[B3LYP-D4/C-PCM] the intermediate in the aqueous cleavage of the Zr-N bond of Zr(OH)3-NHZr(OH)3 (a cluster model of the oxidised surface of a nitride of Zr) by HF, 3 further explicit waters, etchant at 1 mol/L, a path on which the metal first binds the new group; at this point: with the bond whole and a new group other than water on the metal: angle between the newly bound group and the leaving group at the reaction center = 84 deg
[B3LYP-D4/C-PCM] first intermediate of Si-N bond cleavage by NH2O⁻ in the silicon nitride cluster model Si(NHSiH3)3-NH2 in aqueous solution, 3 further explicit waters, etchant at 1 mol/L, associative path; at this point: adduct: angle between the newly bound group and the leaving group at the reaction center = 86 deg